Crystal	Case	Method	Remark	Thermochemical threshold energy at 0 K [eV]
dissociative electron capture by gaseous Ru(CO)(N₂) to form the Ru(N₂)⁻ anion and neutral CO	-	ωB97M-V//ωB97X-D3(BJ)	not checked against measurements; spin-contaminated	1.39
gas-phase dissociative electron attachment e⁻ + Hguan → (CH3)2CHNHC(N(CH3)2)NC(CH3)2 + H⁻	parent molecule: N,N'-diisopropyl-N'',N''-dimethylguanidine	B2GP-PLYP-D3(BJ)//ωB97X-D3(BJ)	not checked against measurements	3.23
gas-phase dissociative ionization e⁻ + AlMe(OMe)2 → AlMe(OMe) + OCH3⁺ (rearranged) + 2 e⁻	-	B2GP-PLYP-D3(BJ)//ωB97X-D3(BJ)	not checked against measurements	12.10
gas-phase dissociative electron attachment e⁻ + Hf(NMe2)(OH)3 → Hf(NMe2)(OH)2⁻ + OH	-	ωB97M-V//ωB97X-D3(BJ)	not checked against measurements	5.32
gas-phase dissociative ionization e⁻ + MgEtCl → MgEt + Cl⁺ + 2 e⁻	-	PBE0-D3(BJ)//ωB97X-D3(BJ)	not checked against measurements	17.70
dissociative electron capture by gaseous AgCl(N₂) to form the AgCl⁻ anion and neutral N₂	-	r²SCAN-D4//ωB97X-D3(BJ)	not checked against measurements	-0.98
gas-phase ion-pair formation e⁻ + InH3(NHMe2) → InH2(NHMe2)⁺ + H⁻ + e⁻	-	r²SCAN-D4//ωB97X-D3(BJ)	not checked against measurements	7.93
gas-phase dissociative electron attachment e⁻ + BH2(OMe) → BH2⁻ + OCH3	-	ωB97M-V//ωB97X-D3(BJ)	not checked against measurements; a ground state's spin is unsure	5.74
dipolar dissociation (DD) channel e⁻ + WClBr → Br⁻ + [WCl]⁺ + e⁻ (gas phase)	-	r²SCAN-D4//ωB97X-D3(BJ)	not checked against measurements; a ground state's spin is unsure	8.61
F⁺ fragment ion production via e⁻ + NbF₄Cl → NbF₃Cl + F⁺ + 2e⁻ in the gas phase	-	B2GP-PLYP-D3(BJ)//ωB97X-D3(BJ)	not checked against measurements	22.50
the gas-phase ion-pair formation e⁻ + MoCpH2 → MoH2⁺ (rearranged) + Cp⁻ + e⁻	-	ωB97M-V//ωB97X-D3(BJ)	not checked against measurements	8.71
the gas-phase dissociative electron attachment e⁻ + RhS → Rh⁻ + S	-	B2GP-PLYP-D3(BJ)//ωB97X-D3(BJ)	not checked against measurements; an atom's spin-orbit lowering may be too small	2.75